{"formula": "tetragonal Cr8Nb3Ta", "sg": "P-4m2, #115", "xc": "BEEF-vdW", "remark": "doubtful: it includes the strain energy of another functional's geometry", "excess enthalpy over a mechanical mixture of Fd-3m TaCr2 and Fd-3m NbCr2 [meV per atom]": -0.272}